{"compound": "SiMe3(OH) adsorbed on hydroxylated monoclinic ZrO2(-111), with 4.5 bridging OH per nm²", "system": "intact molecule, surface coverage 0.75 nm^-2", "method": "r2SCAN+rVV10", "remark": "at best metastable, as a reacted form is lower in r2SCAN+rVV10; a bond of the surface opens", "closest bonding distance of adsorbate O to surface Zr [Å]": 2.24, "shortest O-H···O hydrogen bond length, from the adsorbate's H to the acceptor [Å]": 1.38, "maximum change in O–H bond length upon adsorption [Å]": 0.122, "maximum change in Si–O bond length upon adsorption [Å]": 0.016, "maximum change in Si–C bond length upon adsorption [Å]": 0.014}